Calculated properties

DFT (r2SCAN) predicts that AuLi2Cl in Fm-3m has a me* of 0.26 m0.

DFT (PBEsol) gives BiAl5As2Se3 in Pmm2 (remark: doubtful) a me* of 0.12 m0.

hybrid DFT (HSE06) gives RhScLiP in F-43m a me* of 0.34 m0.

DFT (r2SCAN) gives Sr2SiN2F2 in P-3m1 a me* of 0.59 m0.

DFT (PBEsol) gives HgBeS2 in I-42d a me* of 0.21 m0.

rMGGAC predicts that Hg2CdSTe2 in P3m1 has a me* of 0.09 m0.

DFT (r2SCAN) gives Ba3As2Sb in P-62m a me* of 0.29 m0.

OFR2 gives Ga5In3N8 in P3m1 a me* of 0.07 m0.